DFT (LDA) predicts that Pb substituting for Ag in CsAgTeS3 [P21/c] (1 in 4) (remark: doubtful: it includes the strain energy of another functional's geometry) has a substitutional energy of 0.55 eV.

SCAN+rVV10 predicts that the point defect Ga_Si in GeSiC [#119] (1/10 substitution) (remark: doubtful: it includes the strain energy of another functional's geometry) has a substitutional energy of -0.38 eV.

HSE06+D3(BJ) predicts that the point defect S_Te (site 1 of 4) in In₇GaTe₄Se₄ [#6] (1/8 substitution) (remark: doubtful: it includes the strain energy of another functional's geometry) has a substitutional energy of -0.77 eV.

DFT-PBEsol predicts that Zn substituting for Li in LiVN2 [I-42d] (1 in 8) has a substitutional energy of 1.08 eV.

DFT-PBEsol predicts that P substituting for N in TiWN [I41md] (1 in 10) has a substitutional energy of 3.66 eV.

HSE06+D3(BJ) gives the point defect Te_S (site 1 of 3) in orpiment (As₂S₃) [#14] (1/24 substitution) (remark: doubtful: it includes the strain energy of another functional's geometry) a substitutional energy of 0.53 eV.

DFT-HSE06 predicts that Ca substituting for Na in NaLa2RuO6 [P21/c] (1 in 4) (remark: not the ground state; doubtful: the cell's symmetry or starting geometry may have kept it from a lower structure) has a substitutional energy of -2.31 eV.

rVV10 gives the point defect Fe_Sn in NbSnS₂Se₂ [#164] (1/4 substitution) a substitutional energy of 0.19 eV.

DFT-HSE06 predicts that the point defect Zn_Cd (site 2 of 3) in Cd₅HgO₆ [#12] (1/15 substitution) (remark: doubtful: it includes the strain energy of another functional's geometry) has a substitutional energy of -0.30 eV.

DFT-HSE06 gives the point defect Ga_Zn in CsRb₃Zn₂Sn₂ [#6] (1/8 substitution) (remark: doubtful: it includes the strain energy of another functional's geometry) a substitutional energy of 0.35 eV.

PET-OMat-S (machine-learned potential) gives the point defect Zn_Si in chalcopyrite CdSiP₂ (1/8 substitution) a substitutional energy of 1.12 eV.

PET-OMat-S (machine-learned potential) gives the point defect Nb_Zr in Zr₄CoAg [#124] (1/16 substitution) a substitutional energy of 0.37 eV.

GAM predicts that the point defect Re_Ta in θ-TaN [#187] (1/18 substitution) has a substitutional energy of 3.48 eV.

DFT-PBEsol predicts that the point defect Ta_Sc in ScPdNiGa [#216] (1/8 substitution) has a substitutional energy of 1.25 eV.

PET-MAD-S 1.6 (machine-learned potential) predicts that the point defect Hf_Sc in Sc₂ZnAl₃ [#166] (1/8 substitution) has a substitutional energy of 0.33 eV.

DFT-r2SCAN gives Ru substituting for Fe in CaIrFeGe2 [I-4m2] (1 in 5) a substitutional energy of -0.92 eV.